| crystal | case | theory | breaking Rh-O bond distance at the TS [Å] | magnitude of the imaginary vibrational wavenumber at the saddle point, slab kept rigid [1/cm] | transition-state net Bader charge of the adsorbate [e] | ΔE_ZPE‡ for the forward reaction [eV] |
|---|---|---|---|---|---|---|
| Rh(C₂H₄)(acac)(ads) → Rh(C₂H₄)(ads) + acac(ads) on Rh(100) | acac: acetylacetonate | rev-vdW-DF2 | 2.85 | 51 | -0.70 | -0.03 |